(100)-oriented Al₃Ga₂Zn₂ surface (space group C2/m), 17.1 Å slab | BLYP | density of states within about 0.2 eV of the Fermi level 0.358 states/eV per atom
(110)-oriented Ti₃SiO surface (space group Cmcm), 9.0 Å slab | DFT-LDA | density of states within about 0.2 eV of the Fermi level 0.769 states/eV per atom
(110)-oriented Ga₆ZnCa₂ surface (space group C2/m), 20.1 Å slab | r2SCAN meta-GGA | density of states within about 0.2 eV of the Fermi level 0.320 states/eV per atom
Th2Pd2In (space group P4/mbm), (100) surface, 3.9 Å film | r2SCAN+D3(BJ)-ATM+SOC | density of states within about 0.2 eV of the Fermi level 1.146 states/eV per atom
(100)-oriented AgMgBa surface (space group P4/nmm), 9.4 Å slab | HSE12s (remark: doubtful) | density of states within about 0.2 eV of the Fermi level 0.545 states/eV per atom
BaAgSi (space group P63/mmc) | DFT-LDA | density of states within about 0.2 eV of the Fermi level 0.830 states/eV per atom
La3PAs2 (space group Immm) | DFT (PBEsol) | density of states within about 0.2 eV of the Fermi level 0.118 states/eV per atom | shear modulus (Hill average) 43.89 GPa | Young's modulus (Hill average) 109.5 GPa | Poisson's ratio (Hill average) 0.248 | longitudinal speed of sound in a polycrystal 4.717 km/s | transverse speed of sound in a polycrystal 2.732 km/s
(112̄0)-oriented AgPt₃ surface (space group R3̄m), 6.9 Å slab | r2SCAN meta-GGA | density of states within about 0.2 eV of the Fermi level 1.118 states/eV per atom
(001)-oriented SnAg₄Se₅ surface (space group I4/m), 8.2 Å slab | DFT (PBEsol) | density of states within about 0.2 eV of the Fermi level 0.563 states/eV per atom
(100)-oriented InAg₂Mg₂ surface (space group P4/mbm), 11.3 Å slab | r2SCAN+SOC (remark: doubtful) | density of states within about 0.2 eV of the Fermi level 0.304 states/eV per atom
InIr₂Nb₂ (space group P4/mbm) | rev-vdW-DF2 | density of states within about 0.2 eV of the Fermi level 0.528 states/eV per atom
(100)-oriented TaAs₂ surface (space group I4/mmm), 10.2 Å slab | r2SCAN+SOC | density of states within about 0.2 eV of the Fermi level 0.637 states/eV per atom